Computed values

Ta₂HfC₃ in P2₁/m by PBE => electronic density of states near the Fermi level (within about 0.4 eV) 0.276 states/eV per atom
Ta₂NS in Amm2, uniaxial [010] strain of +2.4%, laterally clamped by PBE => electronic density of states near the Fermi level (within about 0.4 eV) 0.444 states/eV per atom
Al₈Cu₄Y in I4/mmm, uniaxial [110] strain of +3%, laterally clamped by PBE => electronic density of states near the Fermi level (within about 0.4 eV) 0.295 states/eV per atom, E_strained − E_unstrained 7.333 meV/atom, uniaxial stress (tension positive) 5.000 GPa
Ti₂WHf₃N₆ in C2/m, cell parameters taken from Hf₃ZrTi₂N₆ by optB88-vdW => electronic density of states near the Fermi level (within about 0.4 eV) 0.470 states/eV per atom
W₂NbTaAs₈ in Cm, -2% equibiaxial strain in (100) by PBE => electronic density of states near the Fermi level (within about 0.4 eV) 0.322 states/eV per atom
NiIr₄Si₁₀ in I4/m by PBE => electronic density of states near the Fermi level (within about 0.4 eV) 0.303 states/eV per atom
Nb₂TiHf₃N₆ in C2/m, [001] axis strained uniaxially by -3% by TPSS => electronic density of states near the Fermi level (within about 0.4 eV) 0.352 states/eV per atom
BiNbTa₂O₁₀ in Pm by PBEsol (remark: doubtful) => electronic density of states near the Fermi level (within about 0.4 eV) 0.151 states/eV per atom